Computed values

Q: What does r²SCAN give for luzonite Ga$_{0.75}$Al$_{0.25}$As (P$\bar{4}$3m, no. 215)?
A: The temperature coefficient of the valence band edge at 300 K (fixed lattice) is 0.15 meV/K, the zero-point renormalization of the valence band maximum at fixed lattice parameters is 25 meV and the electron–phonon renormalisation of the valence band maximum at 300 K with fixed lattice parameters is 55 meV.

Task: estimate the r²SCAN result for Ba1 P2 Sr1 Zn1 (Cmc2$_1$).
Answer: temperature coefficient of the valence band edge at 300 K (fixed lattice) 0.07 meV/K, zero-point renormalization of the valence band maximum at fixed lattice parameters 31 meV and electron–phonon renormalisation of the valence band maximum at 300 K with fixed lattice parameters 45 meV

Q: What does r²SCAN give for MgAl2GeN4 (I-42m)?
A: The conduction band edge slope dE_c/dT at 300 K with fixed lattice parameters is -0.21 meV/K, the conduction band edge shift due to zero-point motion in a fixed cell is -145 meV and the conduction band edge shift at 300 K (fixed lattice) is -176 meV.